| compound | case | theory | remark | ¹¹⁵In quadrupole coupling C_Q (eQV_zz/h) [MHz] |
|---|---|---|---|---|
| a-InGaZnO$_4$ | In atom (bonded to 6 O; 2.68 Å from the defect) at interstitial H (charge -1; as a hydroxyl; nearest metals Zn at 2.2 Å, Zn at 2.3 Å, Ga at 2.4 Å, In at 2.7 Å and In at 3.0 Å) | LAK on r2SCAN geometries | such values missed their lab check, which had only other elements; a learned potential made the glass; it may ionize in a larger cell; metals trap two of the electrons, and in HSE06 such forms are almost never as stable as charge +1; includes a lasting rearrangement of the glass | -222 |